{"formula": "O vacancy with added 2 H near the interface of SiO2 on the polar faces of 4H-SiC", "case": "2.6 Å into the amorphous SiO2 from interface 1, the Si face, (0001), of 4H-SiC against SiO2", "xc": "DFT (r2SCAN)", "remark": "one site in one model; shallow levels aren't counted; includes a wider rearrangement of the stack; its rebonding leaves an atom further out short of a bond", "stable charge with the Fermi level at the VBM of 4H-SiC [e]": 2, "stable charge with the Fermi level at the CBM of 4H-SiC [e]": 0.00}
{"formula": "amorphous InGaZnO_x (In/Ga/Zn molar ratio 1/3/6)", "case": "O atom (of a hydroxyl; neighbours Zn at 2.05 Å (which has 4 O), Zn at 2.06 Å (4 O), Zn at 2.09 Å (4 O); H at 1.005 Å; 1.0 Å from the defect) at interstitial H (charge +1; as a hydroxyl; nearest metals Zn at 2.3 Å, Zn at 2.4 Å, Zn at 2.8 Å, Zn at 2.9 Å and In at 2.9 Å)", "xc": "HSE06 on r2SCAN geometries", "remark": "such values missed their lab check; a learned potential made the glass", "quadrupole coupling C_Q of ¹⁷O [MHz]": 4.91, "field-gradient asymmetry η": 0.75}
{"formula": "W-site-doped 2H-WSe2 (P63/mmc) with an atomic ratio Zr/(W + Zr) of 4.17% (6.7×10²⁰ cm⁻³)", "case": "bulk layered crystal, periodic array of neutral dopants, at the undoped r2SCAN+rVV10 lattice, no spin-orbit coupling", "xc": "LAK on r2SCAN+rVV10 geometries", "remark": "the same calculation in HSE06 missed its lab check", "theoretical change in the band gap (undoped host with as many holes in jellium) [eV]": 0.001}
{"formula": "layered hexagonal phase of GaN containing beryllium at 16.7% and zirconium at 16.7% of the cation sites, constrained to stay flat", "case": "stress-free, one quasi-random Ga32Be8Zr8N48 cell", "xc": "r2SCAN+rVV10", "volume per cation site [Å³]": 22.49, "c/a ratio": 1.448}